Crystal; Space group; System; Theory; Volume per atom [Å³ per atom]
monoclinic AlCuTe2; Pm, No. 6; under 2 GPa; PET-OMAD-S+D3(BJ) (machine-learned potential); 21.9
orthorhombic GaIn2Ir3Hf3Mg3; Imm2, No. 44; -; r2SCAN; 17.2